DFT results

Task: estimate the ωB97M-V/SMD//B3LYP-D4 result for the first transition state in the aqueous cleavage of the In-N bond of [In(OH)3-NH2]⁻ (a cluster model of InN in an alkali) by HF (3 further explicit waters, etchant at 1 mol/L, a path on which the metal first binds the new group; at this point: In-F forms).
Answer: In-F WBO (bond being formed) 0.12